Computed values

We ran r²SCAN on La₄RuZn₂ [C2/m, no. 12] and found that its electronic density of states at the Fermi level N(EF) is 1.03 per eV per atom.
We ran r²SCAN on Ba₂Ga₂Zn₁₅ [R3̄m, no. 166] and found that its electronic density of states at the Fermi level N(EF) is 0.17 per eV per atom.